DFT (PBEsol) run on CdSb2PbO6 (space group R3) finished: lowest optical phonon at the zone centre (negative if imaginary) = 71.05 cm⁻¹, mean electronic relative permittivity = 5.942, long-wavelength refractive index (mean over directions) = 2.438